{"formula": "O8Si3Sn", "sg": "Immm", "xc": "r2SCAN+D3(BJ)-ATM", "energy of formation [eV/atom]": -2.55}